Computed values

When vacancy-assisted diffusion of substitutional N on O sites in HfO2 (space group No. 29) (path: the lowest for long-range travel along one line, charge +1) is calculated with hybrid DFT (HSE06) (remark: a rival form or path lies close; not checked against measurements), the minimum eigenvalue of ΔPij = Pij(saddle) − ⟨Pij(ground state)⟩, averaged over orientations, P being the elastic dipole tensor (positive for expansion) is -11.8 eV, the middle principal value of the elastic dipole difference between the transition state and the orientational average of the ground state, positive for expansion is 8.9 eV and the largest principal value of the saddle-point elastic dipole tensor relative to the orientationally averaged ground-state dipole tensor (positive for lattice expansion) is 12.3 eV.

When the reaction Ru(hfac)* + O* → Ru(CF3C(O)CC(CF3)O)* + OH* on Ru(0001) (hfac: hexafluoroacetylacetonate) is calculated with RPBE//rev-vdW-DF2 (remark: the barrier may be far too high, as the path may not begin at the reactant's lowest pose), the E_act vs. separately adsorbed reactants is 1.34 eV.

When Nb5Sb4 (space group No. 87) (geometry optimized at the r²SCAN level) is calculated with r²SCAN + Boltzmann transport with a constant relaxation time (remark: this method missed its lab check on Hall coefficients for a constant mean free path), the ordinary Hall coefficient for B ∥ a and ωcτ ≪ 1 at 295 K (RH < 0 for electrons) is -1.88 ×10⁻¹⁰ m³/C, the weak-field ordinary Hall constant at 295 K for a c-axis field (positive if hole-like) is -13.3 ×10⁻¹⁰ m³/C and the orientationally averaged weak-field ordinary Hall coefficient at 295 K is -5.68 ×10⁻¹⁰ m³/C.

We ran rev-vdW-DF2 on the reaction cyclo[C(CH3)(O)CHCHCHCH]* → (MeCp)* + O* on Ir(211) (remark: not checked against measurements) and found that its reaction energy E_rxn, non-interacting separate adsorbates is -0.90 eV.